1. CaPdCuZn (R3m), (11-20) surface plane, d_slab = 8.5 Å: PBEsol DOS near EF (about ±0.2 eV) 0.469 states/eV per atom
2. Ta4NiP (P4/mcc), (1 0 1) surface plane, d_slab = 7.6 Å: optB86b-vdW DOS near EF (about ±0.2 eV) 0.945 states/eV per atom
3. CsCl-type DyCd: PBEsol DOS near EF (about ±0.2 eV) 5.144 states/eV per atom, average band velocity magnitude at EF 0.840 10⁵ m/s, spin polarization near EF -83.14 %, largest local spin magnetic moment μ_spin 4.627 μB
4. CoNi2, thin (0001)-oriented layer, ~12 Å thick ({111} of the parent cubic lattice): PBEsol DOS near EF (about ±0.2 eV) 1.295 states/eV per atom, spin polarization near EF -75.08 %, largest local spin magnetic moment μ_spin 1.707 μB
5. TiW6 (R-3): optB88-vdW DOS near EF (about ±0.2 eV) 0.504 states/eV per atom
6. V3CoNi2 (P4/mmm), (1 1 0) surface plane, d_slab = 7.1 Å: OFR2 DOS near EF (about ±0.2 eV) 1.378 states/eV per atom
7. Zr2Co2Cu (P4/mbm), (101) surface, 12.2 Å film: vdW-DF2 DOS near EF (about ±0.2 eV) 0.918 states/eV per atom
8. SrInN, (100) film, about 10 Å thick (on the ordered crystal's own axes), with Ag for the outermost In: HSE06 (remark: doubtful: the run may have ended in a false, metastable or unconverged electronic or spin state) DOS near EF (about ±0.2 eV) 0.471 states/eV per atom